Simulation summary

Within DFT (r2SCAN), Nb$_{3}$V$_{3}$Ir$_{2}$ (R32) is found to have a DOS at the Fermi level of 0.53 per eV per atom. Within DFT (r2SCAN), ThOs$_{2}$ (Fd$\bar{3}$m) is found to have a real part of the dielectric function at 633 nm of -6.2 and a dielectric loss factor ε″ at 633 nm wavelength of 20. IrPtGe (F$\bar{4}$3m) was studied in DFT (r2SCAN), where its volume equals 16.0 Å^3/atom. Within r²SCAN+rVV10, CsLaIn$_{2}$Cl$_{6}$ (R3) is found to have an electron occupation of the 5p subshell per cesium atom of 6.0, a mean energy of the filled cesium 5p states measured from the valence band edge of -7.26 eV, an electron occupation of the 5d subshell per lanthanum atom of 1.5, an electron occupation of the 4f subshell per lanthanum atom of 0.2, a mean energy of the filled lanthanum 4f states measured from the valence band edge of -2.12 eV and an electron occupation of the 5s subshell per indium atom of 1.9. Within DFT (r2SCAN), MgRh$_{2}$Se$_{4}$ (Fd$\bar{3}$m) is found to have an electron occupation of the 4d subshell per rhodium atom of 7.9, a mean energy of the filled rhodium 4d states measured from the valence band edge of -2.21 eV, an electron occupation of the 4p subshell per selenium atom of 4.6 and a mean energy of the filled selenium 4p states measured from the valence band edge of -3.11 eV. Cs2SnBr2Cl2 (I4/mmm) was studied in r²SCAN+rVV10, where its electric field gradient V$_{zz}$ at Br equals 10.7 ×10²¹ V/m², its asymmetry parameter of the electric field gradient at Br equals 0.00, its magnitude of the Br quadrupole coupling constant equals 80.0 MHz, its highest nuclear quadrupole resonance frequency of bromine equals 40.0 MHz, its electric field gradient V$_{zz}$ at Cl equals 9.61 ×10²¹ V/m² and its asymmetry parameter of the electric field gradient at Cl equals 0.14. Within DFT (r2SCAN), Ca$_{2}$AuZn$_{2}$P$_{3}$ (P6$_{3}$/mmc) is found to have a ΔH$_{f}$ of -0.89 eV atom⁻¹. Within DFT (r2SCAN), YNbFe$_{2}$ (P4/mmm) is found to have a calculated energy band gap of 0.00 eV.